Crystal	Space group	System	Theory	Remark	Result
In₂Sb₂S₃Te₃	R3m, no. 160	Br substitutional on S (site 3 of 3), on 1 of 12 sublattice sites	SevenNet-l3i5+D3(BJ) (machine-learned potential)	-	substitution energy -0.50 eV
Pd₂AsTe	P2₁/c, no. 14	(001) facet, 8.6 Å slab	DFT-HSE06	-	theoretical band gap 0.00 eV
Nb2Co3Sn	P63/mmc	(10-10) surface, 4.3 Å film	PBEsol+SOC	doubtful: it includes the strain energy of another functional's geometry	surface energy 2.87 J/m²
Zr2ZnN	R-3m	(11-20) surface, 4.9 Å film	vdW-DF-cx	-	density of states within about 0.2 eV of the Fermi level 0.647 states/eV per atom
CoNi₄Cu₃	P2/m, no. 10	neutral N at an interstitial site, 32-atom supercell, referenced to the pure elements	DFT-r2SCAN	-	defect formation energy 0.47 eV
La6CO5	C2/m	(010) surface, 16.4 Å film	WC	-	theoretical band gap 0.00 eV
Cs₄Sb₂O₅	Cm, no. 8	-	optB88-vdW	-	theoretical band gap 2.84 eV
Al3In9P2Sb10	Cm	-	DFT-r2SCAN	-	hole mass (harmonic mean over directions) 0.086 m_e; energy of mixing from In6PSb5 and Al6PSb5 in the Pmm2 structure 1.659 meV/atom
CoNi₂Sn₄	R3̄m, no. 166	Fe substitutional on Ni, on 1 of 8 sublattice sites	HSE12s	doubtful	net spin moment of the cell 12.8 μB
Ti₂IrSi₂	P4/mbm, no. 127	Au substitutional on Ir, on 1 of 8 sublattice sites	PET-OMat-S (machine-learned potential)	-	substitution energy 1.74 eV
Nb₅Ge₂Sb	Fmmm, no. 69	Cd substitutional on Sb, on 1 of 4 sublattice sites	TM	-	density of states within about 0.4 eV of the Fermi level 0.502 states/eV per atom
Ba₃In₄Ge₂	C2/m, no. 12	neutral In self-interstitial, 27-atom supercell, referenced to the pure elements	DFT-HSE06	doubtful: it includes the strain energy of another functional's geometry	defect formation energy 1.58 eV
pyroxene-type BiGaO₃	-	Cd substitutional on Bi, on 1 of 8 sublattice sites	r2SCAN+D3(BJ)	-	theoretical widest gap near the Fermi level 2.588 eV; theoretical gap between filled and empty levels 0.000 eV
SnGeS3	P21/c	sheet, 1 layer	sX-LDA	-	electron affinity 3.79 eV
Zr₂VCN₂	P3m1, no. 156	neutral missing N atom (next to 6 Zr), 24 atoms per supercell	DFT-r2SCAN	doubtful	mean outward shift of the defect site's first shell of neighbours 0.032 Å; largest shift of a host atom 0.073 Å
SrZn2	-	(10-11) film, about 14 Å thick, with Ca for the outermost Sr	HISS	-	density of states within about 0.2 eV of the Fermi level 0.607 states/eV per atom